Calculated properties

HSE06 on r2SCAN geometries predicts that an In atom (neighbours O at 2.12, 2.14, 2.16, 2.16 and 2.22 Å; nearest metal Zn at 3.05 Å; 2.89 Å from the defect) at interstitial H (charge +1; as a hydroxyl; nearest metals Zn at 2.6 Å, Ga at 2.7 Å, Zn at 2.8 Å, Zn at 2.8 Å and In at 2.9 Å) in amorphous In-Ga-Zn oxide (In:Ga:Zn = 5:1:6) (remark: such values missed their lab check, which had only other elements; a learned potential made the glass) has a C_Q(¹¹⁵In) of 258 MHz and an EFG tensor asymmetry of 0.72.
r2SCAN+rVV10 predicts that initially bare wurtzite ZnO(10-10), after replacing 0.7 O per nm² by 2 Br each (1.34 nm² cell) has an E_HOMO of the slab (vs. vacuum level) of -6.19 eV and an E_CBM − E_vac of the slab of -4.89 eV.
r2SCAN+rVV10 predicts that SnCl4 on O-precovered Ir(111) (quarter monolayer, fcc hollows, 2×2 periodicity) (coverage 0.98 per nm², reacted: split into SnCl (on Ir) and 3 × Cl (on Ir), 3 Sn-Cl bonds opened) (remark: not checked against measurements; other products may be lower) has an adsorption energy of the reacted state relative to the gas-phase molecule (negative if exothermic) of -2.87 eV.
r2SCAN ΔSCF predicts that a substitutional Au impurity at the Hf site (Au_{Hf}) in monoclinic HZO (Pc, No. 7) (polar orthorhombic phase, Hf and Zr in alternate (001) planes, charge -3, atom: Zr with 7 O at 2.04 to 2.31 Å and 1 Au at 2.84 Å, 2.8 Å from the defect) (remark: such values missed their lab check, which had only other elements) has a change in zirconium 3d binding energy from its perfect-crystal value of -0.61 eV, an initial-state contribution to the Zr 3d core-level shift relative to the perfect crystal of -0.46 eV and a ΔEB(Zr 3d) due to final-state effects (vs. the pristine host) of -0.15 eV.
HSE06 on r2SCAN geometries predicts that a Zn atom (bonded to 4 O; to 5 O without the defect; 2.46 Å from the defect) at interstitial H (charge -1; as a hydroxyl; nearest metals Zn at 2.5 Å, In at 2.6 Å, Ga at 2.6 Å, Zn at 2.6 Å and Zn at 2.7 Å) in amorphous In-Ga-Zn oxide (In:Ga:Zn = 2:1:2) (remark: such values missed their lab check; a learned potential made the glass; it may ionize in a larger cell; metals trap two of the electrons, and in HSE06 such forms are almost never as stable as charge +1; the sign means little, as η is near 1) has a ⁶⁷Zn quadrupole coupling C_Q (eQV_zz/h) of 22.2 MHz.
transition-state theory on optB88-vdW//r2SCAN+rVV10 gives the reaction O-H* + MoCl5 → O-MoCl4* + HCl at a full inhibitor layer of aniline (bound by aniline + OH* → C6H6N* + H2O; 2.7 per nm²) on amorphous TiO2 surface with an OH density of 4.1 nm⁻² (surface cell area 1.46 nm², p = 10 Pa) (remark: not checked against measurements; from a constrained structure, not a true saddle; its electronic state is in doubt; one patch of a glass that a learned potential made; the products lie above the transition state; with estimated vibrations) a log10(k/s⁻¹) from the adsorbed state at 400 °C of 5.4.
r2SCAN+rVV10 predicts that polar orthorhombic Hf0.5Zr0.5O2 (space group 29) with cation-site La at 12.5% and compensating O vacancies on 3.12% of the O sublattice ((001) film, +2% biaxial strain, Hf14Zr14La4O62 SQS cell, single domain, axis 1 = long axis, axis 3 ∥ P (fluorite reference)) (remark: not checked against measurements; the polar phase is strongly distorted) has a piezoelectric charge constant d33,f of a clamped film, perpendicular to the film plane of -4.02 pm/V.
LDA gives yttrium-doped zinc blende Al0.83Sc0.17N, 16.7 at.% on the cation sublattice (relaxed lattice parameters and positions (zero stress), one Al32Sc8Y8N48 SQS, no configurational averaging) (remark: the same calculation in HSE06 missed its lab check) a theoretical band-gap energy (counting any defect levels) of 2.60 eV.
RPBE//rev-vdW-DF2 predicts that the reaction Ru(PhEt)(chd)(g) + 22 O3(g) → Ru(s) + C6H6(g) + 8 CO2(g) + 22 O2(g) + 6 H2O(g) (PhEt: ethylbenzene, chd: 1,3-cyclohexadiene) (remark: this method missed its lab check, putting depositions too far uphill) has an electronic reaction energy ΔEr of -78.22 eV, a free energy of reaction, ΔGr, at 200 °C and a partial pressure of 1 bar for each gas of -87.68 eV, a free energy of reaction, ΔGr, at 300 °C and a partial pressure of 1 bar for each gas of -89.73 eV and a free energy of reaction, ΔGr, at 400 °C and a partial pressure of 1 bar for each gas of -91.72 eV.
r2SCAN gives interstitial H in amorphous In-Ga-Zn oxide (In:Ga:Zn = 1:1:2) (charge -1, as a hydroxyl whose O is bonded to Zn at 2.00 Å, Zn at 2.05 Å, Zn at 2.05 Å, with the next O 1.81 Å from H) (remark: a learned potential made the glass; this method's wavenumbers just missed their lab check) a harmonic vibrational frequency of the O-H stretch of 3431 cm⁻¹, a d(O–H) of 0.980 Å and a net atomic charge of H from Bader analysis of 0.62 e.
r2SCAN+rVV10 predicts that a freestanding (001)-oriented film of θ-phase Al2O3 (C2/m, 6 cation layers thick) (Miller indices referred to a 11.8 × 2.9 × 5.6 Å cell, 2×1 surface cell, 3 H2O adsorbed per 34 Å² cell on each surface) (remark: not checked against measurements; some molecules are loosely bound and turn easily; sensitive to the arrangement of H; the k-mesh can miss a band edge) has a depth of the bulk conduction band minimum below the higher of the two surface vacuum levels of 1.82 eV and a bulk-based EA of the surface with the lower E_vac of 1.34 eV.
scalar-relativistic LDA predicts that the isolated neutral Pd–Os diatomic system (most stable electronic state found, E = 0 for the dissociated atoms) (remark: not checked against measurements; lacks spin-orbit coupling, which matters here) has an interatomic potential at 1.8 Å of 0.896 eV, an interatomic potential at 2 Å of -2.607 eV and an interatomic potential at 2.2 Å of -3.602 eV.
transition-state theory on optB88-vdW//r2SCAN+rVV10 (no better than guessing on published processes) predicts that the initial uptake of Mo(CO)6 after the inhibitor 3-hexyne (100 Pa; a full layer wherever it stays) on uncovered W(110) vs. NH2/NH-terminated amorphous Si3N4 (4.3 and 4.3 per nm² respectively) (precursor partial pressure 10 Pa) (remark: r2SCAN+rVV10 missed its lab check on sticking probabilities; first steps on ideal surfaces, not a film's selectivity; one patch of a glass that a learned potential made; the slab has a lower form; this approach missed its lab check on selectivity; uptake on W(110) is rough) has a log10 of the ratio of the uptake rate on W(110) to that on Si3N4 at 150 °C of -22.1 and a log10 of the ratio of the uptake rate on W(110) to that on Si3N4 at 250 °C of -18.4.
harmonic transition-state theory on r2SCAN+rVV10//rev-vdW-DF2 predicts that the reaction CuCl* → Cu* + Cl* on Al-terminated θ-CuAl2(001) precovered with 6.8 CH3 per nm² (1.46 nm² cell) (remark: the same calculation in rev-vdW-DF2 missed its lab check on clean surfaces' barriers; the surface itself rearranges; the layer rearranges into a higher form than its reference, and a lower one may exist; an adsorbed state may be short-lived; the saddle has no imaginary mode on a rigid slab) has a log10 of the forward rate constant in s⁻¹ at 200 °C of 7.2, a log10 of the forward rate constant in s⁻¹ at 300 °C of 8.0 and a log10 of the forward rate constant in s⁻¹ at 400 °C of 8.6.
PBE0-D3(BJ)//ωB97X-D3(BJ) gives the oxidative addition reaction RhCl(CO)2 + H2 → RhH2Cl(CO)2 in the gas phase (remark: the same calculation in ωB97M-V missed its lab check on transition metals' reaction enthalpies; a species has a lower, rearranged form) a ΔH_rxn at 298 K of -27.4 kJ/mol.
LAK on r2SCAN geometries predicts that an O atom (bonded to 2 In and 1 Ga at 1.81 to 2.10 Å) in amorphous InGaZnO4 of low density (5.24 g/cm³) (defect-free, quenched sample 5) (remark: such values missed their lab check; a learned potential made the glass; the sign means little, as η is near 1) has a ¹⁷O C_Q of -3.87 MHz.